optB86b-vdW gives the (11-20) surface of GaAlNP (space group P3m1) (3.5 Å film) (remark: doubtful: it includes the strain energy of another functional's geometry) a surface energy per unit area of 0.56 J/m².

CHGNet 0.3.0 (machine-learned potential) predicts that the (0001) surface of corundum V2O3 (space group R-3c) (9.5 Å film) has a surface energy per unit area of 0.97 J/m².

DFT-LDA predicts that an ordered Sc₀.₅Al₀.₅N(112̄0) slab (space group R3̄m) (t_film = 7.6 Å) (remark: doubtful: it includes the strain energy of another functional's geometry) has a surface energy per unit area of 3.09 J/m².

r²SCAN predicts that the (001) surface of KF (space group Fm-3m) (21.3 Å film) (remark: doubtful: it includes the strain energy of another functional's geometry) has a surface energy per unit area of 0.22 J/m².

PET-OMAD-S (machine-learned potential) gives an AuCuSnBi(112̄0) slab (space group P3m1) (t_film = 6.5 Å) a surface energy per unit area of 0.69 J/m².

DFT-LDA gives a NaCl-type silver chloride(001) slab (t_film = 5.4 Å) (remark: doubtful: it includes the strain energy of another functional's geometry) a surface energy per unit area of 0.32 J/m².

PET-OMat-S (machine-learned potential) gives a Mg₂Zn(101̄0) slab (space group P6̄2m) (t_film = 9.3 Å) a surface energy per unit area of 0.62 J/m².

DFT-LDA predicts that the (10-10) surface of wurtzite MgTe (space group P63mc) (11.9 Å film) has a surface energy per unit area of 0.39 J/m².